crystal & space group & system & theory & result \\
\hline
monoclinic Ca$_{2}$N$_{5}$W$_{2}$ & C2/m & (110) slab, 14.0 Å slab & rMS-RPBEl & ionization energy 1.62 eV \\
Sn2S3Se & C2/m & sheet, 2 layers & PBEsol+D3 & ionization energy 6.25 eV \\
cubic NiSbTe & P2$_{1}$3 & - & MS-PBEl & DOS near E$_{F}$ (about ±0.4 eV) 0.492 states/eV per atom \\
hexagonal AlNi$_{3}$Ta$_{2}$ & P6$_{3}$/mmc & (10-10) slab, 8.4 Å slab & v2-sregTM & WF 4.43 eV \\